compound & case & functional & remark & result \\
\hline
amorphous Ga-Zn-O with Ga:Zn = 5:1 & O atom (bonded to 3 Ga at 1.84 to 1.94 Å) (the 3rd highest in coupling of 3 such), defect-free, melt-quenched sample 1 & HSE06 on r2SCAN geometries & such values missed their lab check; a learned potential made the glass & ¹⁷O C_Q 5.98 MHz \\
non-crystalline InGaZnO₄ & O atom (bonded to 1 In, 1 Ga and 1 Zn at 1.83 to 2.06 Å), defect-free, melt-quenched sample 5 & LAK on r2SCAN geometries & such values missed their lab check; a learned potential made the glass; the sign means little, as η is near 1 & ¹⁷O C_Q -4.20 MHz \\
amorphous Ga2O3 & O atom (bonded to 4 Ga at 1.91 to 2.04 Å), defect-free, quenched sample 3 & DFT (r2SCAN) & such values missed their lab check; a learned potential made the glass & ¹⁷O C_Q 2.23 MHz; EFG asymmetry parameter η 0.82 \\
a-InGaZnO (In:Ga:Zn = 4:1:1) & O atom (bonded to 3 In; 3.52 Å from the defect) at an O vacancy (charge 0; the missing O was bonded to 3 In; nearest metals In at 1.5 Å, In at 1.9 Å, In at 2.9 Å, In at 3.5 Å and In at 3.7 Å) & DFT (r2SCAN) & such values missed their lab check; a learned potential made the glass; the structure isn't a minimum in HSE06 & ¹⁷O C_Q 5.58 MHz; EFG asymmetry parameter η 0.15 \\
a-InGaZnO (In:Ga:Zn = 2:2:1) & O atom (bonded to 2 In and 1 Ga at 1.97 to 2.21 Å), defect-free, melt-quenched sample 5 & LAK on r2SCAN geometries & such values missed their lab check; a learned potential made the glass & ¹⁷O C_Q 1.36 MHz \\
amorphous In-Ga-Zn oxide (In:Ga:Zn = 2:1:2) & O atom (bonded to 1 In, 1 Ga and 1 Zn at 1.89 to 2.10 Å), defect-free, quenched sample 2 & LAK on r2SCAN geometries & such values missed their lab check; a learned potential made the glass & ¹⁷O C_Q 5.25 MHz \\
amorphous In-Zn-O with In:Zn = 1:1 & O atom (bonded to 3 In and 1 Zn; 3.54 Å from the defect) at interstitial H (charge +1; as a hydroxyl; nearest metals Zn at 2.5 Å, In at 2.6 Å, In at 2.6 Å, Zn at 2.6 Å and Zn at 2.9 Å) & DFT (r2SCAN) & such values missed their lab check; a learned potential made the glass; includes a lasting rearrangement of the glass & ¹⁷O C_Q 2.98 MHz; EFG asymmetry parameter η 0.79 \\
amorphous Ga-Zn-O with Ga:Zn = 2:1 & O atom (bonded to 2 Ga and 1 Zn; 2.89 Å from the defect) at interstitial H (charge -1; as H on metal; nearest metals Ga at 1.6 Å, Ga at 2.1 Å, Ga at 2.9 Å, Zn at 3.1 Å and Zn at 3.2 Å) & LAK on r2SCAN geometries & such values missed their lab check; a learned potential made the glass; usually not the lowest form at this charge; includes a lasting rearrangement of the glass; the sign means little, as η is near 1 & ¹⁷O C_Q -4.01 MHz \\
a-InGaZnO (In:Ga:Zn = 1:3:2) & O atom (bonded to 2 Ga and 1 Zn at 1.85 to 1.98 Å), defect-free, melt-quenched sample 3 & LAK on r2SCAN geometries & such values missed their lab check; a learned potential made the glass & ¹⁷O C_Q 4.66 MHz \\
a-InGaZnO (In:Ga:Zn = 5:1:6) & O atom (bonded to 2 In and 1 Zn; to 4 In without the defect; 2.53 Å from the defect) at interstitial H (charge -1; as H on metal; nearest metals In at 1.9 Å, In at 1.9 Å, In at 2.8 Å, Zn at 3.0 Å and Zn at 3.2 Å) & DFT (r2SCAN) & such values missed their lab check; a learned potential made the glass; usually not the lowest form at this charge & ¹⁷O C_Q -4.28 MHz; EFG asymmetry parameter η 0.82 \\
a-InGaZnO (In:Ga:Zn = 4:2:3) & O atom (bonded to 2 In and 1 Zn; 2.85 Å from the defect) at an O vacancy holding one H (charge +1; as H on metal; the missing O was bonded to 2 In and 2 Zn; nearest metals In at 2.0 Å, Zn at 2.2 Å, In at 2.3 Å, Zn at 2.6 Å and In at 3.4 Å) & DFT (r2SCAN) & such values missed their lab check; a learned potential made the glass & ¹⁷O C_Q 6.01 MHz; EFG asymmetry parameter η 0.21 \\
a-InGaZnO (In:Ga:Zn = 1:2:1) & O atom (bonded to 1 In and 2 Ga; 2.79 Å from the defect) at interstitial H (charge -1; as a hydroxyl; nearest metals Ga at 2.3 Å, In at 2.5 Å, Ga at 2.6 Å, In at 2.8 Å and Ga at 2.9 Å) & LAK on r2SCAN geometries & such values missed their lab check; a learned potential made the glass; it may ionize in a larger cell; metals trap two of the electrons, and in HSE06 such forms are almost never as stable as charge +1; includes a lasting rearrangement of the glass & ¹⁷O C_Q 5.18 MHz \\